Computed values

Formula & Functional & Minimum bond length from adsorbed-species carbon to surface iridium [Å] & Adsorbate C–C bond length [Å] & Adsorbate C–H bond length [Å] \\
\hline
adsorbed CCHCHCC on Ir(211) & rev-vdW-DF2 & 2.01 & 1.45 & 1.09 \\